Calculated properties

r2SCAN+rVV10 predicts that one Xe atom in amorphous SiO2 of low density (at one cell's bottleneck, in a ring of 10 Si and 10 O atoms, centred 2.88 Å from the nearest atom of the undisturbed glass, closest contact Xe to O 3.08 Å) (remark: the glass is a bond-switching model; the top is approximate, as no saddle converged) has a hop distance over the barrier of 6.7 Å, a largest shift in position of a glass atom from before to after the hop of 0.2 Å, a single-hop migration barrier from the shallower site (coarser settings) of 0.53 eV and an E_m of that single hop from its lower-energy site (coarser settings) of 0.58 eV.